Calculated properties

YCuSnS3 [P2_1/m], electron transport
functional: HSE06 + spin-orbit coupling
thermoelectric power at 300 K and a carrier density of 1e+18 cm⁻³: -507 uV/K
thermoelectric power at 300 K and a carrier density of 1e+19 cm⁻³: -312 uV/K
thermoelectric power at 300 K and a carrier density of 1e+20 cm⁻³: -149 uV/K
thermoelectric power at 300 K and a carrier density of 1e+21 cm⁻³: -42 uV/K